DFT results

Crystal  Space group  Functional  Remark  Result  experiment
Na3ScF6  P2_1/c  HSE06  -  computed smallest valence-to-conduction band separation at the same k-point 9.37 eV  -
AcAs  Fm-3m  HSE06  -  computed smallest valence-to-conduction band separation at the same k-point 0.72 eV; mass density 7.55 g/cc  -
Ca3TeO6  R-3  HSE06  -  computed smallest valence-to-conduction band separation at the same k-point 5.26 eV; computed Eg^SOC 4.96 eV  -
CdAl12O19  P6_3/mmc  HSE06  -  computed smallest valence-to-conduction band separation at the same k-point 3.80 eV  -
CuAl3P2Te2  P-4m2  r2SCAN  -  computed smallest valence-to-conduction band separation at the same k-point 0.86 eV  -
AgCuAl2S4  I-42m  HSE06  -  computed smallest valence-to-conduction band separation at the same k-point 2.58 eV  -
BaCd(CO3)2  R-3  HSE06  -  computed smallest valence-to-conduction band separation at the same k-point 5.71 eV  -
Pb2B2O5  P1  HSE06  -  computed smallest valence-to-conduction band separation at the same k-point 3.98 eV; computed Eg^SOC 3.71 eV; mass density 6.93 g/cc; energy relative to competing phases -7 meV atom⁻¹  -
K3TiS3  C2/m  r2SCAN+rVV10  -  computed smallest valence-to-conduction band separation at the same k-point 0.81 eV  -
Rb2Te3O7  P-1  r2SCAN  -  computed smallest valence-to-conduction band separation at the same k-point 3.65 eV  -
InGeTe3  P-31m  HSE06+D3  -  computed smallest valence-to-conduction band separation at the same k-point 1.08 eV; computed Eg^SOC 0.47 eV; mass density 6.38 g/cc; energy relative to competing phases -26 meV atom⁻¹  -
WSb14O24  P1  HSE06  -  computed smallest valence-to-conduction band separation at the same k-point 4.16 eV; mass density 4.96 g/cc; energy relative to competing phases 55 meV atom⁻¹  -
Nb2O4F  P2_1/c  r2SCANh  -  computed smallest valence-to-conduction band separation at the same k-point 1.69 eV; mass density 4.45 g/cc  -
Sr2Nb2O7  P-1  HSE06  -  computed smallest valence-to-conduction band separation at the same k-point 5.00 eV  Sr2Nb2O7 (layered perovskite, Cmc21): band gap = 3.9 eV
CsLaO2  P6_3/mmc  r2SCANh  -  computed smallest valence-to-conduction band separation at the same k-point 4.16 eV; computed Eg^SOC 4.08 eV; mass density 5.99 g/cc; energy relative to competing phases -76 meV atom⁻¹  -
ordered Sn0.75Ge0.25O2  Immm  HSE06  -  computed smallest valence-to-conduction band separation at the same k-point 2.84 eV  -
alpha-SrCN2  -  HSE06  -  computed smallest valence-to-conduction band separation at the same k-point 5.48 eV  -
KLiS  P63/mmc  HSE06  -  computed smallest valence-to-conduction band separation at the same k-point 3.84 eV  -
SrBi4S7  Cm  HSE06  -  computed smallest valence-to-conduction band separation at the same k-point 1.81 eV  -
double perovskite NiMnSc2O6  -  HSE06  -  computed smallest valence-to-conduction band separation at the same k-point 3.67 eV  -
CsSmMnSe3  Cmcm  HSE06  4f levels left out  computed smallest valence-to-conduction band separation at the same k-point 2.93 eV  -
InAsTe3  P2_1/c  HSE06  -  computed smallest valence-to-conduction band separation at the same k-point 1.23 eV; computed Eg^SOC 1.15 eV  -
ordered CdGeSb1.5P0.5  C2  HSE06  -  computed smallest valence-to-conduction band separation at the same k-point 0.44 eV  -
AgIn2AsTe2  Cc  HSE06  -  computed smallest valence-to-conduction band separation at the same k-point 0.64 eV  -